Calculated properties

We ran r²SCAN+rVV10 on antipolar orthorhombic (Pbca) ZrO2 with Sr on 6.25% of the cation sites and compensating vacancies on 3.12% of the O sites (clamped to the polar phase's (001) plane at -2% biaxial strain, in its own lowest orientation, one quasi-random Zr30Sr2O62 cell) (remark: not checked against measurements) and found that its calculated electronic band gap (counting any defect levels) is 4.22 eV.

We ran HSE06 on r²SCAN geometries on Fe substituting for Ge at the 90° Shockley partial in Ge (Fd-3m) (Burgers vector 1/6⟨112⟩, line along ⟨110⟩, glide plane (111), core structure: glide set, with the double-period reconstruction, one defect per 16.1 Å of line) (remark: not checked against measurements; an electronic state is unsure) and found that its thermodynamically stable defect charge state at the core, midgap Fermi level is -1 e, its ground-state charge of the defect in bulk material away from the dislocation, EF at the middle of the band gap is -1 e, its (0/-1) transition level above the bulk valence band maximum for the defect in bulk material is 0.05 eV and its (-1/-2) transition level above the bulk valence band maximum for the defect in bulk material is 0.50 eV.

When the band of the bend of OH bonded to two Ir (the higher in wavenumber of 2 such; one mode per cell) at the reacting site after the step Ru(EtCp)2 → C14H17Ru* + H* (Ru(EtCp)2 dissociates at a C-H bond of an ethyl's CH3) on Ir(111), with a quarter layer of O in fcc hollows (2×2) (1.0 nm² cell) is calculated with r²SCAN+rVV10 (remark: not checked against measurements; the product may have lower forms), the surface-normal component of the infrared intensity per cell is 1.4 km/mol.

When Mg incorporated on the Hf sublattice paired with Nb incorporated on the Hf sublattice (MgHf–NbHf) in monoclinic HfO2 (P21/c) (charge -2, spin 1/2, about C1 symmetry, nucleus: Hf with 7 O at 2.06 to 2.27 Å, 3.28 Å from the atom with the most spin) is calculated with HSE06 hybrid DFT (remark: hardly checked against measurements for such a metal; the isotropic part lacks core polarization), the smallest-magnitude principal value of the ¹⁷⁷Hf hyperfine tensor is 9.28 MHz, the principal component of A(¹⁷⁷Hf) with the second-largest magnitude is 9.66 MHz and the ¹⁷⁷Hf A-tensor eigenvalue of largest magnitude is 10.3 MHz.

When Nb in place of one Si atom in the top plane of the Co/Si-terminated CoSi2(110) surface is calculated with r²SCAN+rVV10 on rescaled rev-vdW-DF2 geometries (remark: the same calculation in rev-vdW-DF2 missed its lab check on pure metals), the Nb-for-Si substitution energy vs. solid niobium and silicon is 0.84 eV and the ΔE_seg (this site minus the equivalent site at 3.8 Å depth) is 0.26 eV.

We ran transition-state theory on r²SCAN+rVV10 on a single Ta adatom on Cu(111) under 1.5% of biaxial tension (remark: not checked against measurements; the prefactor is assumed, and may be tenfold off; only a scale, as the barrier is under 3 kT) and found that its site-to-site jump frequency per path along the easiest direction at 25 °C is 1.8e+12 s⁻¹, its site-to-site jump frequency per path along the easiest direction at 100 °C is 2.9e+12 s⁻¹, its site-to-site jump frequency per path along the easiest direction at 250 °C is 5.4e+12 s⁻¹ and its site-to-site jump frequency per path along the easiest direction at 400 °C is 8.1e+12 s⁻¹.

We ran HSE06//r²SCAN+rVV10 on a rearranged form of bare β-Si3N4(0001), after adsorbing 12.0 H per nm² (1.50 nm² cell) (remark: a rebuilt layer, which a real surface needn't reach) and found that its energy of the highest occupied electronic state in the slab's upper half, with the vacuum level at zero is -5.72 eV and its conduction band edge of the slab's upper half on the absolute (vacuum) scale is -0.73 eV.

We ran r²SCAN molecular dynamics on one impact of a neutral 50 eV Ar atom on bare TiN(100) slab (incident at 55° from the normal, on a line that passes 1.00 Å from N at the top and 0.68 Å from Ti 0.2 Å below the top, slab at 0 K, depths below the host's highest atom, negative above it) (remark: one trajectory, not a mean) and found that its change in potential energy ΔU at t = 135 fs is 9.42 eV and its change in potential energy ΔU at t = 344.4 fs is 6.10 eV.

When decomposition of adsorbed SiCl2SiCl3 to adsorbed SiCl3 and adsorbed SiCl2 on Si/Ti-terminated Ti5Si3(0001) is calculated with harmonic transition-state theory on optB88-vdW//rev-vdW-DF2 (remark: the same calculation in rev-vdW-DF2 missed its lab check on barriers; the program warned about an electronic state), the base-10 logarithm of the forward reaction rate constant in s⁻¹ at 200 °C is 8.4, the base-10 logarithm of the forward reaction rate constant in s⁻¹ at 300 °C is 9.1, the base-10 logarithm of the forward reaction rate constant in s⁻¹ at 400 °C is 9.6 and the log₁₀(k_−1/s⁻¹), reverse step, per site with θ = 1 for each reacting adsorbate, T = 300 °C is -8.0.

We ran r²SCAN+rVV10 on a surface Al atom (bonded to 9 Al, and to B of the adsorbate; level with the adsorbate-free surface's top heavy atom; one of 2 alike) beside the adsorbed product of the step BH3 → BH2* + H* on bare Al(111) slab (coverage 0.91 per nm²) (remark: the product may have lower forms) and found that its minimum Al–Al bond length is 2.80 Å, its longest Al–Al bond length is 2.95 Å and its Al–B bond length to the adsorbate is 2.18 Å.

We ran HSE06-D3(BJ)//r²SCAN+rVV10 with a CCSD(T) cluster correction on the reaction SbH3(g) → SbH2* + H* (dissociative adsorption) at the two atoms of the upper terrace's last dimer (bare Si and bare Si) on stepped Si(001)-(2×1) with rebonded SB steps, H-terminated except at the reaction site (4.73 nm² cell) (remark: not checked against measurements) and found that its ΔE_ads before reaction (negative if bound) is -0.23 eV and its E(product) − E(separated reactants) is -2.62 eV.

We ran ωB97M-V//ωB97X-D3(BJ) on the gas-phase reaction Ta(CH3O)5 + HCOOH → Ta(CH3O)4(HCOO) + CH3OH (remark: this method missed its lab check on transition metals' reaction enthalpies) and found that its enthalpy change of the reaction at 298 K is -48.0 kJ/mol, its ΔGr at 1 bar and 100 °C is -41.0 kJ/mol, its ΔGr at 1 bar and 200 °C is -39.3 kJ/mol, its ΔGr at 1 bar and 300 °C is -37.7 kJ/mol and its ΔGr at 1 bar and 400 °C is -36.1 kJ/mol.

We ran harmonic transition-state theory on RPBE//rev-vdW-DF2 on Al(C2H5)3* → Al(C2H5)2* + C2H5* on the (111) face of Al3Sc, Al/Sc-terminated, with 6.9 Cl nm⁻² preadsorbed (1.16 nm² cell) (remark: the layer rearranges into a higher form than its reference, and a lower one may exist; may be too fast, as any rise to the separated fragments isn't counted; the reactant is unbound in this method, so this means little) and found that its base-10 logarithm of the forward reaction rate constant in s⁻¹ at 200 °C is -5.9, its base-10 logarithm of the forward reaction rate constant in s⁻¹ at 300 °C is -3.1 and its base-10 logarithm of the forward reaction rate constant in s⁻¹ at 400 °C is -1.1.

We ran ωB97M-V/SMD//B3LYP-D4 on the second transition state in the aqueous cleavage of the Sn-O bond of Sn(OH)3-OIn(OH)2(H2O) (a cluster model of an oxide of In, Ga, Zn or Sn, such as IGZO or ITO) by HF with H3O⁺ (3 further explicit waters, etchant at 1 mol/L, its parts already together, a path on which the metal first binds the new group; at this point: 2 H transfers) and found that its Wiberg bond index of the Sn–O bond to the leaving group is 0.31, its partial charge on the central Sn from IAO population analysis is 2.00 e and its net atomic charge of the leaving O from IAO population analysis is -0.74 e.

When the TS of the W(CH2)(CH3)5 + OH abstraction channel in the gas-phase reaction of O atoms with W(CH3)6 (triplet path) is calculated with ωB97X-V, the imaginary frequency magnitude is 847 cm-1, the sum of Hirshfeld atomic charges Σq over the fragment from reactant 1 is 0.12 e and the net spin population (α − β) on the first reactant moiety is 0.49.

We ran r2SCAN meta-GGA on an O atom (neighbours Zn at 2.00 Å (which has 4 O), In at 2.05 Å (3 O), In at 2.18 Å (6 O), In at 2.26 Å (6 O); 3.74 Å from the defect) at an O vacancy holding one H (charge 0; as H on metal; the missing O was bonded to 2 In and 1 Zn; nearest metals Zn at 1.9 Å, In at 2.1 Å, In at 2.9 Å, In at 3.2 Å and In at 3.4 Å) in amorphous indium zinc oxide with an atomic In:Zn ratio of 1:1 (remark: a learned potential made the glass; it may ionize in a larger cell; this form is never the stable one in HSE06) and found that its Ns↑ − Ns↓ in the atom's PAW sphere is 0.004 electrons and its np↑ − np↓ within the atomic PAW sphere is 0.041 electrons.

When P incorporated on the Sb sublattice (PSb) in orthorhombic Sb2Se3 (Pnma) (on the 4c site with 6 Se neighbours at a mean 2.95 Å) is calculated with HSE06 hybrid DFT (remark: a charge may not be stable), the transition level ε(0/−2) measured down from the CBM is 0.12 eV.

We ran LC-ωPBE + transition-state theory with a kT/h prefactor on an In dangling bond (backed by two P and one O) near the interface of Al2O3 on In-terminated InP(001) (0.4 Å into the InP from interface 2, the lower cation-terminated (001) face of InP against Al2O3, total charge 0, reaction: In• + NH3 → In-NH2 + H) (remark: one path at one site in one model; the released atom ends up bonded, not free; not checked against measurements) and found that its decadic logarithm of the ZPVE-corrected rate constant of the reverse reaction in s⁻¹ at 125 °C is 1.4 and its decadic logarithm of the ZPVE-corrected rate constant of the reverse reaction in s⁻¹ at 400 °C is 6.3.

We ran DD-r²SCAN on B incorporated on the Si sublattice paired with C incorporated on the N sublattice (BSi–CN) in N2 O1 Si2 (Cmc21) (in its lowest form at each charge) (remark: not checked against measurements) and found that its relaxation volume of the defect with charge 0 is -9.6 Å³, its biaxial strain coefficient of the formation energy, (001) plane, tensile strain positive, charge state q = 0 is 229 meV/% and its dE_f/dε (uniaxial stress ∥ [100], tensile ε > 0, q = 0) is 160 meV/%.

We ran r²SCAN+rVV10 on r²SCAN geometries on densified glassy SiO2 with a single Ni interstitial (charge +1, mean over cells) (remark: not checked against measurements; the glass is a bond-switching model) and found that its Em (10 Å, from lowest-energy site) is 0.76 eV.

When the adsorbed product of the step O-WCl3(OH)* + H2O → O-WCl2(OH)2* + HCl (earlier: WCl5 binds at O-H and loses Cl as HCl, then H2O replaces the grafted group's Cl with OH, releasing HCl) on α-cristobalite SiO2(101) surface with 4.9 single silanol groups per nm² (coverage 0.61 per nm²) is calculated with r²SCAN on r²SCAN+rVV10 geometries (remark: the product may have lower forms), the adsorption-induced vacuum level shift ΔE_vac (relative to the surface without adsorbate) is 0.23 eV.

When an Al monovacancy (VAl) in rhombohedral perovskite LaAlO3 (net spin 1 μB at charge -2 and 0 μB at charge -3) is calculated with HISS (remark: one charge is never the lowest (negative U); such values missed their lab check), the vertical emission energy for radiative capture of an electron by the defect in charge state -2 is 3.24 eV and the vertical photoionization energy for hole emission from charge state -2 is 2.92 eV.

When α-Ga2O3 (R-3c) with Nb on 6.25% of the Ga sites (2.6×10²¹ cm⁻³) (periodic array of neutral dopants, at the undoped r2SCAN lattice, no spin-orbit coupling) is calculated with r2SCAN meta-GGA (remark: not checked against measurements; dopant states pin the Fermi level, so the carrier count is an estimate), the average energy of the lowest minority-spin Nb d-like level in the conduction band referenced to the VBM is 5.62 eV, the lower edge of the lowest minority-spin Nb d band in the conduction band relative to the VBM is 5.44 eV, the maximum energy of the lowest minority-spin Nb d-like conduction-band resonance above E_VBM is 5.76 eV, the occupation of the lowest minority-spin Nb d level in the conduction band is 0.0 % and the share on Nb of the lowest minority-spin Nb d level in the conduction band is 74 %.

We ran HSE06 hybrid DFT on Fe incorporated on the Ga sublattice paired with Sn incorporated on the Ga sublattice (FeGa–SnGa) in wurtzite GaN (P63mc) (charge 0, spin 2, about Cs symmetry, nucleus: Ga with 4 N at 1.91 to 1.98 Å, 3.27 Å from the atom with the most spin, mean of 2 alike) (remark: the isotropic part lacks core polarization) and found that its ⁶⁹Ga isotropic hyperfine coupling is 7.32 MHz and its dipolar hyperfine coupling T(⁶⁹Ga) (A∥ = A_iso + 2T) is 0.62 MHz.